First-principles data

[PBE+U] Li4O8SbV3 (space group No. 12): formation energy from the elements = -2.23 eV per atom
[DFT-PBE] AlAs6In5 (space group No. 115) (remark: doubtful: it includes the strain energy of another functional's geometry): formation energy from the elements = -0.27 eV per atom
[DFT-PBE] ordered Ga0.75Al0.25P0.25Sb0.75 (space group No. 8): formation energy from the elements = -0.20 eV per atom
[DFT (LDA)] Sn4S3Se5 (space group P3m1) (remark: doubtful: it includes the strain energy of another functional's geometry): formation energy from the elements = -0.18 eV per atom
[DFT (LDA)] delta-vanadium pentoxide (space group No. 15): formation energy from the elements = -2.71 eV per atom; vs lab value: V2O5 (Pmmn): formation enthalpy = -1552 kJ/mol (298 K)
[DFT-PBE] Al2TaPO8 (space group P2): formation energy from the elements = -2.54 eV per atom
[DFT-PBEsol] Cl2HMgNa (space group No. 10): formation energy from the elements = -1.30 eV per atom
[DFT-PBEsol] Be3O4Pb (space group No. 190): formation energy from the elements = -2.33 eV per atom
[DFT-PBEsol] GeSi4Sn (space group No. 156): formation energy from the elements = 0.11 eV per atom
[SCAN] ordered FeSe0.75Te0.25 (space group No. 25) (remark: doubtful: it includes the strain energy of another functional's geometry): formation energy from the elements = -0.02 eV per atom
[DFT-PBE] V6Fe16Si7 (space group Fm-3m): formation energy from the elements = -0.31 eV per atom
[LAK] Al4Cu3Pt (space group No. 123) (remark: doubtful: it includes the strain energy of another functional's geometry): formation energy from the elements = -0.37 eV per atom
[PET-OMAD-S (machine-learned potential)] W4Ti (space group I4/m): formation energy from the elements = -0.07 eV per atom
[SevenNet-l3i5 (machine-learned potential)] CoHf2Ni3Si4 (space group No. 21): formation energy from the elements = -0.77 eV per atom
[DFT-PBEsol] fluorite-type scandium dihydride: formation energy from the elements = -0.76 eV per atom; vs lab value: formation enthalpy = -200 kJ/mol
[r²SCAN+rVV10] NbPtS2Se2 (space group P3m1): formation energy from the elements = -0.75 eV per atom
[PET-OMat-S+D3(BJ) (machine-learned potential)] ordered Mg0.75Hg0.25S0.75Se0.25 (space group No. 6): formation energy from the elements = -1.12 eV per atom
[rev-vdW-DF2] ordered SnS0.25Se0.625Te0.125 (space group No. 6): formation energy from the elements = -0.47 eV per atom
[DFT (LDA)] In4SSb2Te8 (space group No. 12) (remark: doubtful: it includes the strain energy of another functional's geometry): formation energy from the elements = -0.24 eV per atom
[r²SCAN+rVV10] O12Te3W (space group No. 25) (remark: doubtful: it includes the strain energy of another functional's geometry): formation energy from the elements = -1.07 eV per atom
[DFT-PBEsol] ordered Hf0.5Ti0.5Si2 (space group No. 22) (remark: doubtful: it includes the strain energy of another functional's geometry): formation energy from the elements = -0.61 eV per atom
[PBE+D3(BJ)] Bi3Sn5 (space group No. 160) (remark: doubtful: it includes the strain energy of another functional's geometry): formation energy from the elements = 0.02 eV per atom
[PET-MAD-S 1.6 (machine-learned potential)] AlIn3N6Sc2 (space group No. 25): formation energy from the elements = -0.87 eV per atom
[PW91] In2O6SiZn (space group No. 87) (remark: doubtful: it includes the strain energy of another functional's geometry): formation energy from the elements = -1.59 eV per atom